We ran optB88-vdW on silicon on the antimony site (site 1 of 3) in BiSb$_3$Se$_6$ in Cm, monoclinic (1-in-9 replacement) (remark: doubtful: it includes the strain energy of another functional's geometry) and found that its substitution energy is 0.75 eV.

Measurements on Sn3N4 (γ, spinel, Fd-3m) find a band gap of 1.6 eV (direct, approximate). We ran r²SCAN on β-Sn3N4 in P63/m and found that its computed widest gap near the Fermi level is 0.544 eV and its computed gap between filled and empty levels is 0.544 eV.

When a sheet of YCI in C2/m (2 layers) is calculated with PBE+D3(BJ), the mean distance to the nearest neighbour is 2.245 Å, the height between the outermost atoms is 17.34 Å and the mean spacing of the layers is 10.38 Å.

We ran GGA-PBEsol on copper on the mercury site in Cd$_2$HgS$_3$ in I$\bar{4}$m2, tetragonal (1-in-5 replacement) and found that its lattice constant a is 4.103 Å, its lattice constant c is 17.38 Å, its mean distance from the doped site to its 4 nearest neighbours is 2.280 Å and its change in volume per atom is -2.737 %.

We ran LAK on arsenic on the germanium site in Si$_7$Ge in P$\bar{4}$3m, cubic (1-in-4 replacement) (remark: doubtful) and found that its net spin moment of the cell is 0.455 μB and its largest spin moment on one atom is 0.013 μB.

When a sheet of TaWTeS3 is calculated with GGA-PBEsol, the density of states within about 0.4 eV of the Fermi level is 0.523 states/eV per atom and the energy of mixing from TaWS4 and TaWTe4 as such sheets is 2.301 meV/atom.

Experimentally, NbSi2 (P6222) has a work function of 4.2 eV. We ran RPBE on the (0001) surface of C40 NbSi2 in P6422 (8.8 Å film) and found that its work function is 3.89 eV.

We ran GGA-PBEsol on a (001) slab of AlTaO$_4$ in C2/m, monoclinic (6.2 Å slab) and found that its surface energy is 0.88 J/m2.